Calculations on the etch step (*NH)SiF(CH3)2 + HF(g) + H2O(g) → *NH2 + H2O(g) + SiF2(CH3)2(g) (HF breaking the last Si-N back bond, with H2O as the proton's relay) on hydroxylated (101) face of α-cristobalite (SiO2) bearing 4.9 Q³ silanols per nm² (1.63 nm² cell) with r2SCAN+rVV10 (remark: this method missed its lab check on barriers; a higher saddle may lie on the way) yield an activation energy from the adsorbed state of 0.70 eV, a transition state energy E_TS referenced to the free reactants of -0.70 eV, a transition-state energy relative to the adsorbed products of 0.85 eV and a ΔE_overall (maximum of later-state minus earlier-state energy, incl. desorption) of 0.96 eV. Calculations on the etch step (*Ge)2(*GeF)GeF + Br2(g) → (*Ge)2GeBrF + *GeBrF (Br2 breaking the Ge-Ge dimer bond) on Ge(100)-(2×1):F with one F per dimer atom (1.28 nm² cell) with HSE06-D3(BJ)//r2SCAN+rVV10 (remark: r2SCAN+rVV10 missed its lab check on barriers; a lower path may exist; a state is metallic, and so sensitive to the k-mesh; its electronic state is in doubt) yield an activation energy from the adsorbed state of 1.06 eV, a transition state energy E_TS referenced to the free reactants of 0.77 eV, a ΔE‡_rev of 3.56 eV and a ΔE‡_overall (maximum of E_j − E_i with state j after state i) of 1.06 eV. Calculations on the etch step (*N)2(*NH)SiF + HF(g) → (*N)2SiF2···*NH2 (HF adding across the Si-N back bond (to *NH); biaxially strained by -2%) on NH2/NH-terminated β-Si3N4(0001) (6.0 NH2/nm², 6.0 NH/nm²) (1.44 nm² cell) with HSE06-D3(BJ)//r2SCAN+rVV10 with a ωB97M-V cluster correction (remark: r2SCAN+rVV10 missed its lab check on barriers; a lower path may exist) yield an activation energy from the adsorbed state of 1.57 eV. Calculations on the etch step (*Ge)(*Si)SiF2 + HF(g) + H2O(g) → (*Ge)SiF3 + *SiH + H2O(g) (HF breaking the Si-Si back bond, with H2O as the proton's relay; once the site has reacted with 1 HF) on H-covered Si0.5Ge0.5(100) surface (2×1, 1 H on each dimer atom) (at the Si that starts bonded to F at 1.60, F at 1.61, Si at 2.35 and Ge at 2.39 Å, whose 2.35 Å bond breaks, 1.22 nm² cell) with r2SCAN+rVV10 (remark: this method missed its lab check on barriers; a lower path may exist; one random arrangement of the alloy) yield an activation energy from the adsorbed state of 1.19 eV, a transition state energy E_TS referenced to the free reactants of 0.32 eV and a transition-state energy relative to the adsorbed products of 1.77 eV. With RPBE//r2SCAN+rVV10, we obtain for the etch step (*Si)2SiI2 + I2(g) → (*Si)SiI3 + *SiI (I2 breaking the Si-Si back bond; once the site has reacted with 1 HI) on (111) surface of silicon with every outermost atom terminated by a single hydrogen atom (1.15 nm² cell) (remark: r2SCAN+rVV10 missed its lab check on barriers; a lower path may exist; other bonds change too; the saddle covers only part of the step) an activation energy from the adsorbed state of 2.16 eV, a transition state energy E_TS referenced to the free reactants of 2.19 eV, an E_a,rev (from an intermediate) of 0.31 eV and a ΔE‡_overall (maximum of E_j − E_i with state j after state i) of 2.19 eV.